| Formula | Space group | Functional | SOC-induced valence-band spin splitting [meV] | Valence-band spin-splitting constant [eV Å] | Energy separation of the spin-split conduction bands [meV] | Conduction-band spin-splitting coefficient α [eV Å] |
|---|---|---|---|---|---|---|
| monoclinic SnAuLaTe3 | P2_1/m, monoclinic | r2SCAN with spin–orbit coupling | 0.00 | 0.00 | 0.00 | 0.00 |
| K2Hg3Br8 | C2/m | r2SCAN with spin–orbit coupling | 0.00 | 0.00 | 0.00 | 0.00 |